Calculated properties

compound & case & functional & remark & binding energy to a neighbouring Cu vacancy (positive if they attract) [eV] \\
\hline
amorphous Cu$_{50}$Zr$_{50}$ with one Cu atom replaced by Mo & mean of the per-site values & PBEsol on r²SCAN geometries & not checked against measurements; a learned potential made the glass; some hops differ from the host atom's; only 1 site gave a value; sites were chosen for an easy hop of the host's atom & 0.26 \\
amorphous Cu$_{50}$Ta$_{50}$ with one Cu atom replaced by Ti & mean of the per-site values & RPBE on r²SCAN geometries & not checked against measurements; a learned potential made the glass; some hops differ from the host atom's; only 2 sites gave a value; sites were chosen for an easy hop of the host's atom & 0.46 \\